DFT results

PBEsol+D3 run on Ba2SeS (P4/mmm) finished: Hill-averaged shear modulus GH = 24.63 GPa, isotropic Young's modulus in the Voigt–Reuss–Hill (VRH) scheme = 62.25 GPa, mixing energy relative to BaS and BaSe in the Fm-3m structure = 12.39 meV per atom, Hill-averaged Poisson ratio = 0.264, speed of sound (longitudinal, polycrystalline) = 3.982 km/s, isotropic aggregate VS = 2.255 km/s